LiAg₂Ge (lithium silver germanide) in Fm3̄m, at the r2SCAN equilibrium geometry; PBEsol + Boltzmann transport with a constant mean free path (remark: not checked against measurements); transverse orbital magnetoresistance Δρ/ρ (averaged over three axes, with field times mean free path at 100 T nm): 0.40 %; transverse orbital magnetoresistance Δρ/ρ (averaged over three axes, with field times mean free path at 1000 T nm): 20 %; longitudinal orbital magnetoresistance Δρ/ρ (averaged over three axes, with field times mean free path at 100 T nm): 0.37 %; longitudinal orbital magnetoresistance Δρ/ρ (averaged over three axes, with field times mean free path at 1000 T nm): 16 %
splitting of chemisorbed SiBrI₂ into adsorbed SiBrI and an iodine adatom on Si-terminated TaSi₂(101̄2); harmonic transition-state theory on r²SCAN+rVV10//rev-vdW-DF2 (remark: the same calculation in rev-vdW-DF2 missed its lab check on barriers; the surface itself rearranges); log10 of the backward rate constant in s⁻¹ (300 °C, per site at unit coverages): 7.5
monoclinic HfO2 in P21/c, interstitial C, net spin 1 μB at charge +3 and 0 μB at charge +2, in a metastable form at charge +3; DFT-r2SCAN (remark: one charge is never the lowest (negative U); the host also self-traps holes; such energies were too low in their lab check); vertical photoionization energy (hole release from charge +3): 1.67 eV
bare TiN(100) surface, O atom (bonded to S, and to Ti of the surface) of intact adsorbed MeSO3H, adsorbed at an areal density of 0.86/nm²; r²SCAN on r²SCAN+rVV10 geometries (remark: at best metastable, as a reacted form is lower); Bader charge of O (ground state): -1.34 e; Bader charge of O (with the core hole, counting its charge): -0.81 e; adsorbate's gain of Bader electrons with the core hole (which overstates the charge transfer): 0.65
(2×1)-reconstructed Si(100) carrying one H on every dimer atom, etch step (*Si)2(*SiH)GeH + HCl(g) → (*Si)2GeHCl + *SiH2 (HCl breaking the Ge-Si dimer bond; Ge in place of the reacting Si atom), A = 1.18 nm² per surface cell; ωB97M-V//r²SCAN+rVV10 (remark: not checked against measurements); adsorption energy before reaction (negative if bound): -0.15 eV; reaction energy (from the separated reactants to the product): -0.64 eV
wurtzite AlN in P63mc, P on Al's site, neutral, 1e20 defects/cm³, averaged over directions; PBEsol (partly with r²SCAN force constants) + T-matrix and Boltzmann transport (remark: the same calculation in r2SCAN missed its lab check); lattice thermal conductivity at 200 K: 176 W/(m K); lattice thermal conductivity at 400 K: 98.1 W/(m K); lattice thermal conductivity at 600 K: 71.0 W/(m K)
initially bare diamond(100), with symmetric dimers (2×1), after adsorbing 4.0 F per nm², removal of one surface atom as CF(g), 1.01 nm² cell; r²SCAN+rVV10 (remark: not checked against measurements; an upper bound; its electronic state is in doubt; r2SCAN+rVV10's magnetism here may be an artefact); removal energy (at the easiest site found, with any ligands taken from the surface): 8.27 eV
t-phase HfO₂ (P42/nmc) with 6.25% Ni (cation-site basis) and 3.12% compensating O vacancies (O-site basis), zero stress, one Hf₃₀Ni₂O₆₂ special quasirandom structure (SQS); r²SCAN+rVV10 (remark: the tetragonal cell is distorted, and is tetragonal only on average); mean Born effective charge of Ni: 2.14 e; mean Born effective charge of Hf: 5.18 e; mean Born effective charge of O: -2.58 e